Calculated properties

| Formula | Symmetry | experimental value | Functional | Remark | E_form [eV atom⁻¹] |
|---|---|---|---|---|---|
| ordered Cs₀.₅Li₀.₅BiO₃ | R32 | - | revTPSS | doubtful: it includes the strain energy of another functional's geometry | -1.0 |
| PbGe | I4̄m2 | - | r2SCAN | - | 0.3 |
| Sr₃MnSi₅O₁₄ | P321 | - | PBE+U | - | -3.2 |
| HfZr2NbO8 | Amm2 | - | SevenNet-0 (machine-learned potential) | - | -3.1 |
| NaLaTi2O6 | Amm2 | - | SevenNet-0+D3(BJ) (machine-learned potential) | - | -3.1 |
| W₃VS₅Se₃ | P3m1 | - | LDA | doubtful: it includes the strain energy of another functional's geometry | -0.9 |
| Tl₂ZnCl₄ | P2₁ | - | PET-OMat-S (machine-learned potential) | - | -1.3 |
| willemite-II Si₃N₄ | I4̄3d | Si3N4 (β, P63): formation enthalpy -827.8 kJ/mol | PBE | - | -1.0 |
| MnPbSTe | R3m | - | PBEsol | not the ground state | -0.1 |
| LiBr | Pm-3m | LiBr (Fm-3m): formation enthalpy -83.7 kcal/mol (single crystal, 298 K) | LDA | - | -1.5 |
| RhAuSn₂ | P3̄m1 | - | PBEsol | - | -0.3 |
| AuAg₇InSn | Pm | - | PBEsol+D3(BJ) | doubtful: it includes the strain energy of another functional's geometry | 0.0 |
| BiSbTe₄ | C2/m | - | SevenNet-0 (machine-learned potential) | doubtful: it relaxed to a cell whose proportions differ from the given one's by over 8% | -0.2 |
| TiPtSe₄ | P3̄m1 | - | PBE+D3(BJ) | - | -0.7 |
| TaMoN | I4̄m2 | - | PET-OMAD-S (machine-learned potential) | - | -0.8 |
| Ta₂TiVC₄ | C2/m | - | optB86b-vdW | doubtful: it includes the strain energy of another functional's geometry | -0.7 |
| Zr₃Si₃N₈ | C2 | - | WC | doubtful: it includes the strain energy of another functional's geometry | -1.2 |
| ordered Zn₀.₅Cd₀.₅Ga₂O₄ | F4̄3m | - | PBEsol | - | -1.8 |
| AlB₃N₄ | Imm2 | - | LDA | doubtful: it includes the strain energy of another functional's geometry | -1.3 |
| Mo2HfTiO8 | Immm | - | PBEsol | - | -2.6 |
| ScIn₃O₆ | R3̄ | - | PBE | - | -2.0 |
| Fe₄Co | R3̄m | - | r2SCAN | doubtful: it includes the strain energy of another functional's geometry | -0.1 |
| ScGe₂TaO₆ | Fm3̄m | - | LDA | - | -2.3 |
| NbAu | P4/mmm | - | MACE-MPA-0 (machine-learned potential) | - | 0.0 |